DFT results

BaSrZrSnO6 (I4/mmm) by DFT (PBEsol) -> highest zone-centre vibration of the computed cell 827.5 cm⁻¹
Pd3IrCo12 (P-6m2) by SevenNet-l3i5 (machine-learned potential) -> highest zone-centre vibration of the computed cell 324.4 cm⁻¹, energy of mixing from IrCo3 and PdCo3 in the P-6m2 structure 21.08 meV/atom
ordered Cd₀.₅Hg₀.₅Te (P4̄m2, #115) by DFT (PBEsol) -> highest zone-centre vibration of the computed cell 147.2 cm⁻¹, energy of mixing from HgTe and CdTe in the F-43m structure 4.624 meV/atom
RuSe2 (Pa-3) by DFT (PBEsol) -> highest zone-centre vibration of the computed cell 282.9 cm⁻¹
ordered Sn₀.₂₅Ge₀.₂₅Si₀.₅O₂ (P3, #143) by rigid-ion Morse (force field) -> highest zone-centre vibration of the computed cell 1070 cm⁻¹
Hf2 O3 S5 Sn2 (Cm, #8) by SevenNet-l3i5 (machine-learned potential) -> highest zone-centre vibration of the computed cell 672.3 cm⁻¹
Al1 In1 N4 Sc1 Y1 (Pmm2, #25) by PET-OMat-S+D3(BJ) (machine-learned potential) -> highest zone-centre vibration of the computed cell 655.7 cm⁻¹
ordered CsBr₀.₅Cl₀.₅ (P4/mmm, #123) by DFT (PBEsol) -> highest zone-centre vibration of the computed cell 99.28 cm⁻¹, energy of mixing from CsBr and CsCl in the Pm-3m structure 7.741 meV/atom